Ti3GaC2 MAX phase, face: (0 0 1), rich: Ga
functional: DFT (r2SCAN)
minimum surface energy among (001) terminations at the Ga-rich end of the chemical potential range: 1.32 J m-2
work function of the energetically preferred (001) termination in the gallium-rich limit: 4.53 eV